At the PET-MAD-S 1.6 (machine-learned potential) level, rubidium thallium oxide (RbTlO<sub>2</sub>) (space group R-3m) shows a volume of 16.8 Å³/atom.

According to LDA, AuCuSn2 (space group P-3m1) has a resistivity times mean free path, ρλ (in the basal plane) of 8.724 10⁻¹⁶ Ω m² and a resistivity times mean free path, ρλ (along c) of 11.68 10⁻¹⁶ Ω m².